Task: estimate the r2SCAN+rVV10 on r2SCAN geometries result for one impact of a neutral 25 eV He atom on rearranged form of amorphous Si3N4 with NH2 and NH (incident along the normal, aimed at a point 0.1 Å from the highest Si atom, on a line that passes 0.60 Å from H 0.7 Å above the top and 0.66 Å from N at the top, slab at 0 K, at the moment of the greatest force on the projectile) (remark: not checked against measurements; one trajectory, not a mean; a learned potential made the glass).
Answer: potential energy referenced to the undisturbed surface and a distant projectile 10.68 eV